With PBE, we obtain for ScGaN2 (space group P3m1) a bulk modulus of 145 GPa.
With SevenNet-l3i5 (machine-learned potential), we obtain for orthorhombic Ga<sub>3</sub>PdSr (space group #63) (+3% uniaxial strain along [100]) (remark: doubtful: it relaxed to a cell whose proportions differ from the given one's by over 8%) an energy relative to the unstrained cell of 1.627 meV/atom and a uniaxial stress, positive in tension of 0.811 GPa.
Calculations on tetragonal CuLaOS (space group #129) with AM05 (remark: doubtful: it includes the strain energy of another functional's geometry) yield a formation energy of -2.02 eV per atom.
With PBEsol, we obtain for Ga4Al2N3P3 (space group Cm) (-3% biaxial strain in the (100) plane) a longest distance from Ga to its first shell of neighbours of 2.344 Å and a strain normal to the (100) plane of 2.575 %.
With LDA, we obtain for Ga2TeSe (space group P3m1) a lowest optical phonon at the zone centre (negative if imaginary) of 20.70 cm⁻¹.
Measurements on Mn0.50Zn0.50 (alloy, β1, CsCl type, Pm-3m) find an ordered moment of 3.4 μB (for Mn, canted, total Mn moment, neutron diffraction). With PBEsol, we obtain for MnZn (space group Pm-3m) a density of states within about 0.2 eV of the Fermi level of 0.507 states/eV per atom, a spin polarisation near the Fermi level of -56.59 %, an elastic constant C12 of 135.2 GPa, an elastic constant C44 of 124.8 GPa and a largest spin moment on one atom of 2.702 μB.
With PET-OMAD-S (machine-learned potential), we obtain for monoclinic NiPdSi<sub>2</sub> (space group #11) (+1% biaxial strain in the (001) plane) an energy relative to the unstrained cell of 1.873 meV/atom and a mean in-plane stress, positive in tension of 2.280 GPa.
Calculations on rhombohedral Ti<sub>4</sub>CN<sub>3</sub> (space group #166) (+1.5% biaxial strain in the (0001) plane, other dimensions held) with PBEsol yield a mean distance to the nearest neighbour of 2.129 Å, a shortest distance from Ti to its first shell of neighbours of 2.125 Å and a longest distance from Ti to its first shell of neighbours of 2.156 Å.
With PET-OMAD-S (machine-learned potential), we obtain for rhombohedral ordered In<sub>1.5</sub>Ga<sub>0.5</sub>O<sub>3</sub> (space group #146) a volume of 11.9 Å³ per atom.
With MACE-MPA-0 (machine-learned potential), we obtain for Fe2Pb (space group P63/mmc) a formation energy of 0.58 eV per atom.
With PBE, we obtain for LaBiTi2O6 (space group R32) (at 7.5 GPa) a density of states within about 0.2 eV of the Fermi level of 0.353 states/eV per atom.
Calculations on CoVO4 (space group Cmmm) with vdW-DF-C09 yield a formation energy of -2.02 eV per atom.
With LDA, we obtain for hexagonal InGaO3 (space group P63/mmc) (-1.5% uniaxial strain along [0001]) a hole mass (harmonic mean over directions) of 1.532 m_e.
With HSE06@PBE, we obtain for rhombohedral ordered LiTa<sub>0.5</sub>Nb<sub>0.5</sub>O<sub>3</sub> (space group #148) (+1.5% uniaxial strain along [0001], other dimensions held) a computed band gap of 4.65 eV.
Calculations on Ga2AlN3 (space group Immm) (+1% uniaxial strain along [001], other dimensions held) with PBEsol yield a hole mass (harmonic mean over directions) of 0.592 m_e, an energy relative to the unstrained cell of 1.186 meV/atom and a uniaxial stress, positive in tension of 4.988 GPa.
Calculations on tetragonal ScZnRbN<sub>2</sub> (space group #115) with MACE-MPA-0 (machine-learned potential) yield a shear modulus (Hill average) of 20.84 GPa, a Young's modulus (Hill average) of 54.76 GPa, an elastic constant C11 of 96.42 GPa, an elastic constant C12 of 62.49 GPa, an elastic constant C13 of 12.12 GPa and an elastic constant C33 of 86.99 GPa.